Computed values

Calculations on HgAl2Te4 (space group I-4) (bands: hse06, direction: fastest, kelvin: 300, field: 100, length: 50, height: 0.45) with ensemble Monte Carlo (on r²SCAN's valleys corrected by HSE06, with an input set by hand) (remark: with an input chosen by hand) yield an electron mobility along the field by Monte Carlo of 290 cm²/(V s). With Boltzmann equation in r²SCAN, we obtain for Ca2Ge7O16 (space group P-4b2) a share of the lattice thermal conductivity that is tunnelling between modes at 300 K by the Boltzmann equation in r2SCAN of 23.64 % and a mean width of the phonons, as a share of their frequency, at 300 K by the Boltzmann equation in r2SCAN of 1.50 %. With r²SCAN, from the optical spectrum, we obtain for Y3Ge3Si2 (space group P-62m, #189) a plasma energy of the free electrons of 3.56 eV. With hybrid DFT (HSE06), we obtain for RhSbS (space group P213, #198) a calculated band gap of 1.52 eV. Calculations on Mg2ZnTe3 (space group Cc, #9) with Slack's formula on r²SCAN's elastic constants yield a lattice thermal conductivity at 300 K by Slack's formula of 1.2 W/(m K). Calculations on Zr3FeCo8 (space group P-4m2, #115) with DFT (r2SCAN) yield a formation energy of -0.18 eV per atom. Calculations on MgHg2S3 (space group Imm2, #44) (temperature: 300, mass of: Hg, mass: 112.4) with Boltzmann equation in r²SCAN+rVV10, with Hg's mass set to 112.4 yield a share of the lattice thermal conductivity that is tunnelling between modes at 300 K by the Boltzmann equation in r2SCAN, with one element's mass changed of 15.62 %, a share of the heat-carrying phonons' scattering that is by four-phonon collisions at 300 K by the Boltzmann equation in r2SCAN, with one element's mass changed of 38.4 %, a free path beyond which half of the heat is carried at 300 K by the Boltzmann equation in r2SCAN, with one element's mass changed of 6.2 nm, a lattice thermal conductivity along a at 300 K by the Boltzmann equation in r2SCAN, with one element's mass changed of 1.49 W/(m K), a lattice thermal conductivity along b at 300 K by the Boltzmann equation in r2SCAN, with one element's mass changed of 0.63 W/(m K) and a lattice thermal conductivity along c at 300 K by the Boltzmann equation in r2SCAN, with one element's mass changed of 0.84 W/(m K). Calculations on La2O2(O2) (space group C2/m) with hybrid DFT (HSE06) yield a net magnetic moment of 0.00 μB per atom.